Calculated properties

Formula & Symmetry & Method & Energy of formation [eV/atom] \\
\hline
BaMgZnP2 (barium magnesium zinc phosphide) & P3m1 & HSE06 & -0.93 \\
silver trifluoride & R-3c & r2SCAN & -1.17 \\
Li5TaO5 (lithium tantalum oxide) & C2/m & r2SCAN & -2.53 \\
Ba2HgWO6 (barium mercury tungsten oxide) & I4/m & HSEsol & -2.29 \\
YMg3 intermetallic & Pm-3m & PBE & -0.07 \\
V3B4C & R-3m & PBE & -0.65 \\
LiCa2Tl & Fm-3m & r2SCAN & -0.36 \\
V2OsN (vanadium osmium nitride) & P63/mmc & r2SCAN & -0.82 \\
DyTmCO & R3m & r2SCAN & -2.02 \\
FeMoO(PO4) & Imma & r2SCAN+U & -2.13 \\
LaThSb & P4/nmm & r2SCAN+rVV10 & -0.88 \\
Rb2LiScI6 (rubidium lithium scandium iodide) & Fm-3m & r2SCAN+rVV10 & -1.52 \\
KNaAu2O4 & P-1 & r2SCAN+rVV10 & -0.90 \\
MoMn2B4 (molybdenum manganese boride) & Immm & r2SCAN & -0.45 \\
Lu2BiO4Cl & Cmcm & PBE & -2.58 \\
Ba3USb3 & R3c & PBE & -0.79 \\
LiAgIn2Te4 & Pc & r2SCAN & -0.57 \\
LaTaSiO6 & C2221 & PBE & -3.04 \\
K2Au3Pb & P63/mmc & r2SCAN & -0.26 \\
Cs11Ni9O20 (cesium nickel oxide) & P1 & r2SCAN & -1.27 \\
Ba3Ge2O4Te3 & R3m & HSEsol & -1.96 \\
ordered MnSe0.25S0.75 & Imm2 & r2SCAN & -1.04 \\
TiRhSi (titanium rhodium silicide) & Pnma & r2SCAN & -1.03 \\
AlNbO4 & Cmc21 & r2SCAN & -3.05 \\